- isolated system of one neutral rubidium atom and one neutral technetium atom, lowest electronic state found, the interaction energy over the bare nuclei's repulsion: scalar-relativistic r2SCAN (remark: not checked against measurements; r2SCAN's free Tc atom has a configuration that isn't the lowest in CCSD(T)) screening function Φ(R = 1.6 Å) 0.00104, screening function Φ(R = 1.8 Å) 0.000480, screening function Φ(R = 2 Å) 0.000234, screening function Φ(R = 2.2 Å) 0.000112, screening function Φ(R = 2.4 Å) 3.71e-05, screening function Φ(R = 2.6 Å) -2.07e-05
- one Hf atom on free-standing pristine monolayer 1H-WSe2: rev-vdW-DF2 on r2SCAN+rVV10 geometries (remark: the same calculation in r2SCAN+rVV10 missed its lab check; a lower state that displaces an atom of the sheet isn't counted) E_b at the lowest-energy site, relative to the free atom (positive = bound) 2.41 eV
- amorphous indium gallium zinc oxide with an atomic ratio of In:Ga:Zn = 5:1:3, In atom (bonded to 5 O; 3.78 Å from the defect) at an O vacancy holding one H (charge +1; as H on metal; the missing O was bonded to 3 In and 1 Zn; nearest metals Zn at 1.6 Å, In at 2.1 Å, In at 2.6 Å, Zn at 3.0 Å and In at 3.0 Å): r2SCAN (remark: not checked against measurements; a learned potential made the glass; without the cell's charged background, about 0.2 eV higher per unit of positive charge; with the core hole its sign may differ) In 1s binding energy shift in the initial-state approximation, relative to the In mean in the pristine film 0.16 eV, initial-state chemical shift of the In 1s XPS binding energy from the same atom's defect-free value 0.53 eV
- pristine Mo(110), reaction Mo(NMe2)4 → C8H23MoN4* + H* (by C-H scission; Mo(NMe2)4 = tetrakis(dimethylamido)molybdenum) at a full inhibitor layer of aniline (bound by aniline → C6H6N* + ½ H2; 2.6 per nm²), 1.54 nm² cell: optB88-vdW//r2SCAN+rVV10 (remark: not checked against measurements; an unconfirmed saddle; the inhibitors move aside, over an unknown barrier) energy of the transition state with respect to the separated reactants 0.79 eV, transition-state energy relative to the adsorbed state 1.69 eV, E_TS(inhibited) − E_TS(uninhibited), each at its best site 4.21 eV
- α-cristobalite SiO2(101) surface with 4.9 single silanols/nm², etch step (*O)3SiF + HBr(g) → (*O)2SiBrF + *OH (HBr breaking the Si-O back bond), 1.63 nm² cell: r2SCAN+rVV10 final-state length of the newly formed Si–Br bond 2.26 Å, final-state length of the newly formed O–H bond 0.97 Å
- diamond cubic Si in Fd-3m, Sn on Si's site next to interstitial Si, net spin 0 μB at charge +2 and 1 μB at charge +1: HSE06 (remark: one charge is never the lowest (negative U); from an extrapolated curve; such values missed their lab check) reorganisation energy λ for q = +1, starting at the q = +2 equilibrium geometry 0.16 eV, Huang–Rhys factor for lattice relaxation after the charge-state change +2 → +1, evaluated in charge state +1 8.8
- low-density amorphous structure of InGaZnO4 at 5.24 grams per cubic centimetre, O atom (bonded to 1 In, 1 Ga and 2 Zn at 1.92 to 2.11 Å), defect-free, quenched sample 4: LAK on r2SCAN geometries (remark: such values missed their lab check; a learned potential made the glass) ¹⁷O quadrupole coupling C_Q (eQV_zz/h) 1.42 MHz
- isolated system of one neutral titanium atom and one neutral rhodium atom, lowest electronic state found: scalar-relativistic r2SCAN relative energy E_rel of the second-lowest vs. the lowest electronic configuration found at 0.9 Å 0.76 eV, relative energy E_rel of the second-lowest vs. the lowest electronic configuration found at 1 Å 0.64 eV, relative energy E_rel of the second-lowest vs. the lowest electronic configuration found at 1.1 Å 0.43 eV, relative energy E_rel of the second-lowest vs. the lowest electronic configuration found at 1.2 Å 0.17 eV, relative energy E_rel of the second-lowest vs. the lowest electronic configuration found at 1.3 Å 0.14 eV, relative energy E_rel of the second-lowest vs. the lowest electronic configuration found at 1.4 Å 0.18 eV
- rutile titanium dioxide in No. 136, Vac_Ti center, charge -3, spin 1/2, about C1 symmetry, nucleus: Ti with 6 O at 1.86 to 2.11 Å, 3.2 Å from the atom with the most spin: HSE06 (remark: this charge is never the stable one) A_iso(⁴⁷Ti) 0.68 MHz, dipolar hyperfine constant T for ⁴⁷Ti (A∥ = a_iso + 2T) -0.14 MHz, quadrupole coupling constant eQV_zz/h for titanium-47 -14.9 MHz, EFG asymmetry parameter η 0.26, site spin magnetisation (Voronoi-cell integration) -0.002 electrons, N_d↑ − N_d↓ in the atom's PAW sphere -0.001 electrons
- Ta2O5 (amorphous, 4.7 surface OH per nm²), surface O atom (bonded to 3 Ta; 2.8 Å below the surface's top heavy atom): PBEsol ΔSCF on r2SCAN+rVV10 geometries (remark: its lab check passed, but had no case like this; one small patch, and a learned potential made the glass; the surface is metastable, as it has a lower form) O 1s XPS binding energy on the vacuum scale with single-line experimental calibration 535.64 eV, O 1s core-level shift with respect to the substrate line 0.30 eV
- bond scission of adsorbed CH3NC(CH3)NCH that gives CH3NC(CH3)NC* and H* on ruthenium (10-15): harmonic transition-state theory on rev-vdW-DF2 (remark: this method missed its lab check on barriers) 200 °C forward rate constant, log10(k/s⁻¹) 10.8, 300 °C forward rate constant, log10(k/s⁻¹) 11.4, 400 °C forward rate constant, log10(k/s⁻¹) 11.8, log₁₀(k_−1/s⁻¹), reverse step, per site with θ = 1 for each reacting adsorbate, T = 300 °C 6.0
- the gas-phase reaction Sn(NEt2)4 + H2O → Sn(NEt2)3(OH) + HNEt2: ωB97M(2)//PBE0-D3(BJ) (remark: not checked against measurements; the barrier from the reactants' complex may be much higher) Δ‡H (one step, 298 K, from separated reactants) 5.1 kJ/mol